Calculated properties

RbNaNb2Se4 [P21/m, no. 11] / r2SCAN+rVV10 / E_form -1.14 eV atom⁻¹
RuRh3Be16Al4 [R3m, no. 160] / r2SCAN / E_form -0.55 eV atom⁻¹
Ba2TaMoO6 [Fm-3m, no. 225] / r2SCAN+U / E_form -3.11 eV atom⁻¹
Bi2FeCrO6 [Pc, no. 7] / r2SCAN+U / E_form -1.69 eV atom⁻¹
Pd8Zn7 [Immm, no. 71] / r2SCAN / E_form -0.57 eV atom⁻¹
LiMoO2 [F-43m] / HSE06 / E_form -1.92 eV atom⁻¹
Rb2HfO3 [P21, no. 4] / r2SCAN0 / E_form -2.62 eV atom⁻¹
V4NiB4 [Immm, no. 71] / r2SCAN / E_form -0.76 eV atom⁻¹
Na3Mg3Sc3TeSe8 [Cm, no. 8] / r2SCAN / E_form -1.65 eV atom⁻¹
BeB2CN4 [I-42m] / HSE06 / E_form -0.86 eV atom⁻¹
LiCa2Pd3 [R-3m, no. 166] / r2SCAN / E_form -0.64 eV atom⁻¹
V2Mo3O14 [Pmn21, no. 31] / r2SCAN+U / E_form -2.02 eV atom⁻¹
MgCoMo4O8 [F-43m, no. 216] / r2SCAN / E_form -1.89 eV atom⁻¹
LiBa4Ge2ON5 [P-1, no. 2] / r2SCAN / E_form -0.98 eV atom⁻¹
Tm3S4 [C2/m, no. 12] / r2SCAN+rVV10 / E_form -2.41 eV atom⁻¹
TlIn3Te4 [I422] / r2SCAN / E_form -0.44 eV atom⁻¹
CdZnSi2As4 [I-4, no. 82] / r2SCAN / E_form -0.23 eV atom⁻¹
ReO3 [P6/mmm, no. 191] / r2SCAN / E_form -1.70 eV atom⁻¹; vs measured: ReO3 (cubic, Pm-3m): formation enthalpy = -610.9 kJ/mol (298 K)
MgNiB8O14 [Amm2, no. 38] / r2SCAN+U / E_form -2.58 eV atom⁻¹
RuAs [P63/mmc, no. 194] / r2SCAN / E_form -0.16 eV atom⁻¹
CuNi4O5 [C2/m] / r2SCAN+U / E_form -1.11 eV atom⁻¹
Li2CuTaTe4 [P-42m, no. 111] / r2SCAN / E_form -0.64 eV atom⁻¹
IrIn2 [Fddd, no. 70] / r2SCAN / E_form -0.25 eV atom⁻¹
Cu4Co3AlO8 [P2/m] / r2SCAN+U / E_form -1.39 eV atom⁻¹